crystal & space group & case & method & result \\
\hline
AgSb2Br12 & P-1 & -1.2% biaxial strain in the (001) plane & HSE06+D3(BJ) & density of states within about 0.4 eV of the Fermi level 0.236 states/eV per atom \\
Mn$_4$GaAl$_3$ & Pmmm & spins ferromagnetic & PBEsol & density of states within about 0.4 eV of the Fermi level 0.579 states/eV per atom; spin polarisation near the Fermi level -37.92 %; largest spin moment on one atom 2.367 μB \\
Nb$_2$Sn$_3$S$_2$Se$_8$ & P3m1 & - & LDA & density of states within about 0.4 eV of the Fermi level 0.334 states/eV per atom \\
TiTa$_2$VS$_8$ & P2/m & - & LDA & density of states within about 0.4 eV of the Fermi level 0.554 states/eV per atom; spin polarisation near the Fermi level 13.46 %; largest spin moment on one atom 0.926 μB \\